Calculated properties

Q: What does PET-OMat-S (machine-learned potential) give for Ni3Fe4Pd2Co3 in P321, #150?
A: The G_Hill is 93.26 GPa, the Young's modulus (Voigt–Reuss–Hill average) is 237.4 GPa, the maximum zone-centre vibrational frequency of the computational cell is 292.0 cm-1 and the mixing enthalpy with respect to P-6m2 NiFe2Co and P-6m2 NiPd2Co is -24.98 meV atom⁻¹.

Q: What does DFT (PBEsol) give for a Ce2NiSi3(11-20) slab in P-6m2, #187 (4.0 Å film)?
A: The ⟨d_NN⟩ is 2.451 Å, the slab thickness between the outermost nuclei is 2.383 Å and the separation of the closest pair of atoms is 2.279 Å.

Task: estimate the DFT (PBE) result for a GeSiC(11-20) slab in P3m1, #156 (5.0 Å film) (remark: doubtful: it includes the strain energy of another functional's geometry).
Answer: E_surf 1.10 J m⁻²

Q: What does GFN1-xTB (tight binding) give for Al2In2GaP5 in Pm, #6?
A: The mixing enthalpy with respect to R3m In4GaP5 and R3m Al4GaP5 is -149.4 meV atom⁻¹.